PBEsol predicts that the ZrNiSi2 (100) surface (Pmn2_1) (7.7 Å thick film) has a nearest-neighbor distance averaged over all atoms of 2.408 angstrom, a z_max − z_min of the slab's atomic positions of 6.026 angstrom and a shortest nearest-neighbor distance of 2.279 angstrom.

PBE predicts that Li2MnCl4 (Fmmm) has a cell parameter a of 7.265 angstrom, a unit-cell parameter b of 7.267 angstrom and a lattice parameter c of 10.48 angstrom.

HSE06@PBE gives the Ge5Si (010) surface (Imm2) (12.1-Å-thick slab passivated with hydrogen) an EA of 3.49 eV.

PBE gives the CuO (101) surface (P4_2/mmc) (5.1 Å thick film) a nearest-neighbor distance averaged over all atoms of 1.859 angstrom, a z_max − z_min of the slab's atomic positions of 3.594 angstrom and a shortest nearest-neighbor distance of 1.833 angstrom.

PBE gives the PbSn4Se5 (100) surface (I4/mmm) (8.5 Å thick film) an IP of 4.47 eV.

PBEsol gives the (010) surface plane of sinoite (Si2N2O) (5.5 Å thick film) an E_surf of 2.16 J m⁻².

In the lab, MnPd (CuAuI type, P4/mmm) shows an ordered moment of 4.4 μB (for Mn, 298 K, neutron diffraction). SCAN predicts that CsCl-type MnPd has an electronic DOS in a window of about ±0.4 eV centered on the Fermi energy of 0.473 states/eV per atom and a max. atomic spin moment m_s of 4.183 μB.

In experiments on bulk SiO2 (α-quartz, P3121), the band gap is 8.9 eV. HSE06 gives the (10-10) surface of α-quartz SiO2 (P3221) (11.4 Å film) (remark: doubtful: the cell's symmetry or starting geometry may have kept it from a lower structure) a computed band gap E_g of 4.27 eV.